Computed values

DFT-r2SCAN predicts that the hexagonal Sc<sub>2</sub>GeTe (11-20) surface [P6<sub>3</sub>/mmc] (film 4.0 angstroms in thickness) has an IP of 5.00 eV.